r2SCAN+rVV10 gives the etch step *SnF2 + *O + HF(g) + HF(g) → *SnF2-F + *O-H + HF(g) (HF splitting its H-F bond over SnF2 and O, with a second HF as the proton's relay) on fluorinated rutile SnO2(110) (4.7 nm⁻² terminal F, 4.7 nm⁻² bridging F) (r(Sn–O) 2.02, 2.02, 2.03 and 2.03 Å, r(Sn–F) 2.08 and 2.08 Å in the initial state, 1.29 nm² cell) (remark: not checked against measurements; sensitive to the slab's thickness) a co-adsorption energy of both molecules before reaction (negative if bound) of -0.98 eV, a reaction energy (from the separated reactants to the separated products) of 0.88 eV, a reaction energy (from the separated reactants to the adsorbed products, before desorption) of 0.16 eV and a desorption energy of the gaseous product of 0.72 eV. DD-r2SCAN predicts that Sb replacing B (Sb_B) in cubic boron arsenide [F-43m, no. 216] (most stable configuration of each charge state) (remark: not checked against measurements) has a relaxation volume (charge +2, Fermi level at the valence band top) of 25.6 Å³, a relaxation volume (charge +2, Fermi level at the conduction band bottom) of 23.6 Å³, a slope of the formation energy with tensile biaxial strain in the (001) plane (charge +2, Fermi level at the valence band top) of -357 meV/% and a slope of the formation energy with tensile strain under uniaxial stress along [110] (charge +2, Fermi level at the valence band top) of -175 meV/%. r2SCAN ΔSCF on r2SCAN+rVV10 geometries predicts that an O atom (bonded to C, and to 2 Cu of the surface; one of 2 alike) of intact adsorbed Mo(CO)6 on clean (100) surface of copper (areal coverage of 0.99 per square nanometer) (remark: its lab check passed, but had no case like this; at best metastable, as a reacted form is lower) has a core-level O 1s binding energy (from the Fermi level, calibrated to one measured line) of 531.30 eV. HSE06 on r2SCAN+rVV10 geometries gives an unsupported (100) nanosheet comprising 6 cationic layers of orthorhombic Pbcn-ZrO2 (indices for (a, b, c) = (5.0, 5.6, 5.2) Å, substitutional NH on O sites, 1 per 29 Å² on each side) (remark: not checked against measurements) an energy of the crystal that it was cut from relative to the bulk monoclinic (P21/c) phase of 112.1 meV per cation. transition-state theory on HSE06-D3(BJ)//r2SCAN+rVV10 with a ωB97M-V cluster correction gives the etch step (*Ge)2(*GeH)GeBr + H2O(g) → (*Ge)2GeBr(OH) + *GeH2 (H2O breaking the Ge-Ge dimer bond) on Ge(100)-(2×1), with one H on each dimer atom (1.28 nm² cell) (remark: r2SCAN+rVV10 missed its lab check on barriers) a log10 of the rate of crossing the barrier in s⁻¹ (from the gas at 1 Torr, per free site, 25 °C) of -17.8, a log10 of the rate of crossing the barrier in s⁻¹ (from the gas at 1 Torr, per free site, 250 °C) of -9.1, a log10 of the rate of crossing the barrier in s⁻¹ (from the gas at 1 Torr, per free site, 600 °C) of -4.4, a log10 of the rate constant of crossing the barrier in s⁻¹ (from the adsorbed state, 25 °C) of -11.9 and a log10 of the rate constant of crossing the barrier in s⁻¹ (from the adsorbed state, 250 °C) of -1.9. TASK gives an Al vacancy near the pseudomorphic Al0.5Ga0.5N/GaN(0001) interface (3.5 Å into Al0.5Ga0.5N from interface 2, N-face GaN (000-1) / Al0.5Ga0.5N, 4-fold N coordination) (remark: one site in one model; one charge is only metastable; a broken-symmetry spin state; the same calculation in HSE06 missed its lab check) a transition level above valence band of GaN (+1/0) of -0.13 eV. r2SCAN+rVV10 on r2SCAN geometries gives an extra Co atom in amorphous silicon oxycarbide with 9% C and no H (charge +1, mean over cells) (remark: not checked against measurements; the glass is a bond-switching model) a barrier to migrate 10 Å from its lowest site of 1.03 eV. RPBE//rev-vdW-DF2 predicts that H loss from Si3H8* to give SiH3SiH2SiH2* and H* on the Si-terminated (112) facet of tetragonal-phase WSi2 already carrying 14.5 F adatoms per nm² (surface cell area 1.24 nm²) (remark: the layer has a lower arrangement that the search missed; the surface itself rearranges; counts from the reactant's rearranged layer; the top may be too high, as its layer is in a higher form than the reactant's; may include a further rebuilding of the surface) has an energy of the transition state relative to the gas-phase reactant of 2.62 eV. ωB97M-V//ωB97X-D3(BJ) gives the gas-phase dissociation TeMe(NHtBu)⁺ → Te(NHtBu)⁺ + CH3 (remark: not checked against measurements; a ground state's spin is unsure; spin-contaminated; the ion is at best metastable) a dissociation energy at 0 K of 2.50 eV. PBEsol on HSE06 geometries gives the Mg–Y complex (Mg_Al–Y_Al) in wurtzite aluminum nitride [P6_3mc, no. 186] (charge 0, spin 1/2, about Cs symmetry, nucleus: N with 2 Al at 1.87 to 1.88 Å, 1 Mg at 2.12 Å and 1 Y at 2.17 Å, with the most spin) an isotropic ¹⁴N hyperfine coupling a of 15.0 MHz, an axial ¹⁴N hyperfine coupling b (A∥ = a + 2b) of 22.7 MHz, a quadrupole coupling eQVzz/h of ¹⁴N of 3.31 MHz and a net spin on the atom (in its Voronoi cell) of 0.486 electrons. r2SCAN+rVV10 predicts that the reaction O-H* + P(NMe2)3 → O-P(NMe2)2* + HNMe2 (first ligand exchange) on hydroxylated α-Al2O3(0001) surface with 15.3 nm⁻² of bridging OH (1.37 nm² supercell) has a H-N distance at the transition state (a bond that the reaction forms) of 1.02 Å, a P-O distance at the transition state (a bond that the reaction forms) of 1.89 Å, a O-H distance at the transition state (a bond that the reaction breaks) of 2.29 Å and a P-N distance at the transition state (a bond that the reaction breaks) of 2.36 Å. ωB97M-V/SMD//B3LYP-D4 with no outer waters gives the aqueous [Ti(C5H7O2)(H2O)4]²⁺ ion (octahedral, doublet, ligand bound by 2 carbonyl O; ligand, in any protonation state: acetylacetonate) a lowest Wiberg bond order from Ti to the ligand's carbonyl O of 0.58, a highest Wiberg bond order from Ti to the ligand's carbonyl O of 0.60, a lowest Wiberg bond order from Ti to water of 0.33 and a highest Wiberg bond order from Ti to water of 0.38. r2SCAN on r2SCAN+rVV10 geometries predicts that intact adsorbed SiI4 on amorphous HfO2 with 6.7 OH per nm² (coverage 0.84 per nm²) (remark: one small patch, and a learned potential made the glass; at best metastable, as a reacted form is lower) has a shift of the vacuum level by the adsorbate (relative to the adsorbate-free surface) of 1.57 eV. DD-r2SCAN predicts that O on As's site next to interstitial H in zinc-blende GaAs [F-43m] (net spin 0 μB at charge +2 and 1 μB at charge +1) (remark: one charge is never the lowest (negative U); such values missed their lab check) has a vertical emission energy if radiative (electron capture at charge +2) of 0.30 eV and a vertical photoionization energy (hole release from charge +2) of 1.04 eV. HSE06 predicts that the Si–vacancy complex (Si_B–V_N) in BN (boron nitride) [F-43m, no. 216] (charge 0, spin 1, about C3v symmetry, nucleus: Si with 3 N at 1.85 Å and 3 B at 2.18 Å, part of the defect and with the most spin) (remark: the isotropic part lacks core polarization) has a principal ²⁹Si hyperfine value (smallest in size) of 44.6 MHz, a principal ²⁹Si hyperfine value (middle in size) of 44.6 MHz and a principal ²⁹Si hyperfine value (largest in size) of 83.9 MHz. r2SCAN-D4//ωB97X-D3(BJ) predicts that the gas-phase abstraction Ru(MeCp)2 + O → Ru(cyclo[C(CH2)CHCHCHCH])(MeCp) + OH (remark: the same calculation in ωB97M-V missed its lab check on activation energies; a lower saddle may exist) has an activation enthalpy at 298 K (from separated reactants, triplet path) of -43.3 kJ/mol. rev-vdW-DF2 gives Rh(acac)3(a) + O(a) = Rh(acac)2(a) + CH3C(O)2CHC(CH3)O(a) on Rh(211) (acac: acetylacetonate) (remark: this method puts whole depositions too far uphill) a reaction energy (each species adsorbed separately) of -1.46 eV. r2SCAN+rVV10 predicts that a gain peak (mostly the bend of NH bonded to two Si) in the infrared difference spectrum (after less before, reacting groups only, field normal to the surface, 20 cm-1 line width) of the step N-H* + HfI4 → N-HfI3* + HI on (0001)-oriented β-Si3N4 with 6.0 NH2 and 6.0 NH surface species per nm² (cell area 1.5 nm²) (remark: not checked against measurements; the product may have lower forms) has an infrared intensity gained (per cell, as that of one line of the same height) of 21 km/mol. r2SCAN ΔSCF on r2SCAN+rVV10 geometries predicts that an F atom (in F3Si; bonded to Si; one of 3 alike) of reacted SiF4 (split into F3Si (on Ge) and F (on Si)) on (100)-oriented Si0.5Ge0.5 with a bare surface (tilted dimers, p(2×2) superstructure) (areal coverage of 0.82 per square nanometer) (remark: not checked against measurements; one random arrangement of the alloy; other products may be lower) has a core-level F 1s binding-energy shift (relative to F bonded to Si in gaseous SiF4) of -2.87 eV, an initial-state part of the F 1s shift (relative to F bonded to Si in gaseous SiF4) of -0.62 eV and a final-state (screening) part of the F 1s shift (relative to F bonded to Si in gaseous SiF4) of -2.25 eV. rev-vdW-DF2 predicts that the surface step H2O* + Cl* ⟶ HCl* + OH* on Ni2Al3(10-11) terminated by Al has a O-H distance in the transition state (breaking bond) of 2.55 Å, a H-Cl distance in the transition state (forming bond) of 1.30 Å, a magnitude of the transition state's imaginary frequency (rigid slab) of 209 cm-1, a net Bader charge on the adsorbate in the transition state of -0.99 e and a zero-point correction to the forward barrier of -0.11 eV. LAK on r2SCAN geometries predicts that an O atom (bonded to 2 Ga and 2 Zn; 3.10 Å from the defect) at an O vacancy holding two H (charge +2; as one H on metal and a hydroxyl; the missing O was bonded to 2 Ga and 1 Zn; nearest metals Ga at 1.7 Å, Ga at 1.9 Å, Zn at 2.3 Å, Zn at 2.7 Å and Ga at 3.4 Å) in amorphous gallium-zinc oxide (1:1 Ga:Zn) (remark: such values missed their lab check; a learned potential made the glass; the sign means little, as η is near 1) has a quadrupole coupling C_Q of ¹⁷O of -2.68 MHz. LDA gives polar orthorhombic (Pca21) HfO2 with La on 6.25% of the cation sites and compensating vacancies on 1.56% of the O sites (clamped to the polar phase's (111) plane at -2% biaxial strain, in its own lowest orientation, one quasi-random Hf30La2O63 cell) (remark: not checked against measurements) an energy relative to the polar Pca21 film of 0.2 meV per formula unit. r2SCAN gives an O atom (bonded to 3 In and 1 Zn; 3.55 Å from the defect) at an O vacancy (charge 0; the missing O was bonded to 1 In and 3 Zn; nearest metals Zn at 1.7 Å, In at 1.8 Å, Zn at 2.1 Å, Zn at 2.2 Å and Zn at 3.2 Å) in amorphous indium-zinc oxide (1:5 In:Zn) (remark: such values missed their lab check; a learned potential made the glass; includes a lasting rearrangement of the glass) a quadrupole coupling C_Q of ¹⁷O of 1.97 MHz and a field-gradient asymmetry η of 0.76. DD-r2SCAN predicts that Ca on Ga's site next to Mn on Ga's site in wurtzite GaN [P63mc] (net spin 3 μB at charge 0 and 4 μB at charge -1) (remark: such barriers missed their lab check, and real ones can be far lower) has a classical capture barrier from the configuration-coordinate curves (electron capture at charge 0) of 0.68 eV, a Marcus capture barrier (electron capture at charge 0) of 0.90 eV and a Marcus capture barrier (hole capture at charge -1) of 0.27 eV. harmonic transition-state theory on rev-vdW-DF2 gives AlH(CH2CHCH2)* → AlH* + CH2CHCH2* on Al-terminated NiAl(100) (remark: this method missed its lab check on barriers; no saddle, as the path falls straight to the products) a log10 of the forward rate constant in s⁻¹ (200 °C) of 12.6, a log10 of the forward rate constant in s⁻¹ (300 °C) of 12.7, a log10 of the forward rate constant in s⁻¹ (400 °C) of 12.7 and a log10 of the backward rate constant in s⁻¹ (300 °C, per site at unit coverages) of 5.8. r2SCAN gives an O atom (bonded to 3 Ga; 2.40 Å from the defect) at an O vacancy (charge 0; the missing O was bonded to 4 Ga; nearest metals Ga at 1.2 Å, Ga at 1.7 Å, Ga at 2.2 Å, Ga at 2.5 Å and Ga at 3.5 Å) in amorphous Ga2O3 (remark: not checked against measurements; a learned potential made the glass; with the core hole its sign may differ) an initial-state O 1s binding-energy shift (relative to its element's mean in the defect-free film) of -0.38 eV and an initial-state O 1s binding-energy shift (relative to the same atom without the defect) of 0.09 eV. harmonic transition-state theory on rev-vdW-DF2 predicts that CH3CH(CH3)OH* dissociating to CH3CH(CH2)OH* + H* on Ru(0001) at 1.9 chd/nm² (1.59 nm² cell, chd: 1,3-cyclohexadiene) (remark: this method missed its lab check on clean surfaces' barriers; may be too fast, as any rise to the separated fragments isn't counted) has a log10 of the forward rate constant in s⁻¹ (200 °C) of 5.5, a log10 of the forward rate constant in s⁻¹ (300 °C) of 6.6 and a log10 of the forward rate constant in s⁻¹ (400 °C) of 7.5. detailed balance with unit sticking on r2SCAN+rVV10//rev-vdW-DF2 gives cyclo[CH(SiCl3)CHCHCHCH](ads) on HfSi(210) (Si-terminated, axis convention b < c < a) (remark: the same calculation in rev-vdW-DF2 missed its lab check on binding energies) a log10 of the desorption rate constant in s⁻¹ (200 °C) of 5.3, a log10 of the desorption rate constant in s⁻¹ (300 °C) of 7.4 and a log10 of the desorption rate constant in s⁻¹ (400 °C) of 8.8. HSE06 gives an O vacancy near the interface of SiO2 on Si0.75Ge0.25(001) strained to Si (2.0 Å into the amorphous SiO2 from interface 1, total charge 0, reaction: Si-Si + HCl → Si-Cl + H-Si) (remark: one path at one site in one model; may include a change elsewhere in the stack; not checked against measurements) a forward barrier of 1.06 eV, a reverse barrier of 2.42 eV and a reaction energy (final less initial state) of -1.36 eV. r2SCAN-D4//ωB97X-D3(BJ) predicts that gaseous Mo(SiBrF2)Br3 (remark: the singlet is spin-contaminated, so the true gap may be twice this) has an energy of the singlet relative to the triplet of 36.1 kJ/mol. TASK on r2SCAN geometries predicts that hexagonal wurtzite-phase CdS, space group P6₃mc (No. 186), with Ga on 6.25% of the Cd sites (1.2×10^21 cm^-3) (non-SOC calculation, ordered array of charge-neutral dopants, undoped r2SCAN+rVV10 cell parameters) (remark: the same calculation in HSE06 missed its lab check) has a rise of the absorption edge (undoped host with as many electrons in rigid bands) of 1.312 eV, an optical effective mass (undoped host with as many electrons in rigid bands) of 0.530 m_e and a unscreened plasma energy (undoped host with as many electrons in rigid bands) of 1.80 eV. rev-vdW-DF2 predicts that an ordered monolayer of the alkyne C8H6 (R-C≡CH → RCC* + ½ H2, R = phenyl) on bare Ni(111) (3.21 molecules per nm², 1 per cell) (remark: not checked against measurements) has a reaction energy per molecule (from the uncoated surface and the gas, negative if favourable) of -2.21 eV, a reaction energy per area (from the uncoated surface and the gas, negative if favourable) of -7.1 eV/nm² and a work function of the uncoated surface of 5.36 eV.